Computed values

r2SCAN predicts that ScAlC (space group Cmcm) has a volume per atom of 14.2 Å3/atom.

PBEsol, harmonic predicts that ScAuGe (space group P63mc) (element: Au) has a softest optical mode frequency at q = 0 in GGA-PBEsol (negative if unstable) of 73 1/cm, a PBEsol maximum zone-center phonon frequency without the nonanalytic term of 256 1/cm, a min ωph(q) over cell-doubling q (PBEsol, < 0 if imaginary) of 51 1/cm, a most negative imaginary-mode wavenumber calculated with the PBEsol functional (0 if none) of 0 1/cm, a PBEsol highest phonon frequency ω_max of 256 1/cm and an average phonon wavenumber in GGA-PBEsol of 151 1/cm.

r2SCAN predicts that Rb2GaCl7 (space group P21/m) has a formation energy per atom of -1.52 eV per atom.

r2SCAN, of the electrons alone, at long wavelengths predicts that SnPO3F (space group Cc) has a real part of the refractive index of 1.650 and an optical birefringence of 0.052.

the RPA on formation and cohesion (on PBEsol's orbitals) predicts that MgCo2B2 (space group I4/mmm) has a cohesive energy in the random-phase approximation of 4.44 eV per atom.

optB86b-vdW gives Li7Cu4Cl3 (space group Cmmm) (NSP calculation) a calculated band-gap energy of 0.00 eV.

r2SCAN predicts that Lu2ZrS4 (space group Cmmm) has a smallest eigenvalue of the plasma frequency tensor of 3.62 eV, a solar absorptivity of a planar surface of 58 %, a −ε1/ε2 at 633 nm of 0.00, a reflectivity at 633 nm of 23 %, a luminous transmittance in daylight (10 nm film) of 70 % and a reflectance contrast between polarisations at 633 nm of 18 points.

r2SCAN gives SrB2S4 (space group R-3) a net magnetic moment μ of 0.00 μB/atom.

r2SCAN predicts that LiMgBe4 (space group F-43m) has an electrical resistivity of a square nanowire 8 nm wide at 300 K (r2SCAN) of 17.9 μΩ·cm.

r2SCAN gives KHgScTe3 (space group Cmcm) a high-frequency dielectric constant of 8.21, a minimum optical vibrational frequency of 29 1/cm, a highest zone-centre phonon wavenumber with the longitudinal-optical (LO) correction of 227 1/cm, a maximum principal-axis Born charge Z* for Sc of 5.05 e and a largest principal refractive index of 3.16.

r2SCAN+rVV10 predicts that K3Li2Th3P4 (space group R-3m) has a volume per atom of 31.3 Å3/atom.

r2SCAN gives ScCo2Zn3 (space group Cmmm) a density of 6.87 g/cm³, a decomposition energy (negative if stable) of 97 meV atom⁻¹, a cohesive energy of 3.12 eV per atom and an electronic density of states at the Fermi level N(EF) of 0.49 per eV per atom.

r2SCAN gives YRu3Si2 (space group P6/mmm) a volume per atom of 16.0 Å3/atom.

r2SCAN+D4 gives BiCd2As3Cl4 (space group Pm) a volume per atom of 27.2 Å3/atom.

r2SCAN+rVV10 gives fcc Th a net magnetic moment μ of 0.00 μB/atom.

AMSET (r2SCAN's bands fitted to HSE06's, with spin-orbit coupling) predicts that CuBe2BS4 (space group I-42m) (temperature: 300, bands: hse06, carriers: holes, doping: 19) has a polar optical phonon scattering rate of holes in the pure crystal at 300 K of 13.6 per ps and a thermoelectric power from AMSET for 10¹⁹ holes/cm³ at 300 K of 462 μV/K.

r2SCAN gives KMgAs (space group F-43m) a volume per atom of 25.9 Å3/atom.

r2SCAN+rVV10 gives Li3Ba2BiTe3 (space group Pmm2) a density of 5.56 g/cm³, a decomposition energy (negative if stable) of 149 meV atom⁻¹, a cohesive energy of 3.43 eV per atom and an electronic density of states at the Fermi level N(EF) of 0.12 per eV per atom.

HSE06 gives La2CuTaN4 (space group P4/mmm) a calculated band-gap energy of 0.66 eV.

r2SCAN+rVV10 gives LaBi3S6 (space group P21/m) (remark: without LO-TO splitting) a top zone-centre optical mode of 301 1/cm.

r2SCAN, of the electrons alone, at long wavelengths predicts that SnClF (space group Pnma) has an optical birefringence of 0.060 and a real part of the refractive index of 1.977.

r2SCAN predicts that LiNbMoO6 (space group R3) has a net magnetic moment μ of 0.00 μB/atom.

r2SCAN gives Ca4OI6 (space group P63mc) a volume per atom of 32.0 Å3/atom.

PBE gives LaMgPb (space group P-62m) a density of 6.87 g/cm³, a decomposition energy (negative if stable) of 0 meV atom⁻¹, a cohesive energy of 3.33 eV per atom and an electronic density of states at the Fermi level N(EF) of 1.05 per eV per atom.